Crystal & Space group & Method & Result \\
\hline
As$_{2}$BaMg$_{2}$O$_{8}$ & R-3, rhombohedral & GW (G0W0 from r2SCAN) & theoretical smallest direct gap 7.08 eV; QP renormalization factor Z$_{VBM}$ 0.79; QP weight at the CBM 0.85; bandgap calculated with spin–orbit coupling (SOC) 7.06 eV; theoretical lowest direct energy gap with spin–orbit effects 7.06 eV \\
alpha-beryllium sulphate & - & HSE06 & theoretical smallest direct gap 9.35 eV; bandgap calculated with spin–orbit coupling (SOC) 9.14 eV \\